Computed values

Within HSE06, Si on Zr's site next to Sr on Zr's site in monoclinic ZrO2 [P21/c] (charge -1, spin 1/2, about C1 symmetry, nucleus: Zr with 7 O at 2.03 to 2.24 Å, 2.21 Å from the atom with the most spin) (remark: this charge is never the stable one; the isotropic part is numerically unsure by about 3 MHz; the isotropic part lacks core polarization) is found to have a ⁹¹Zr Fermi contact term A_iso of 7.53 MHz.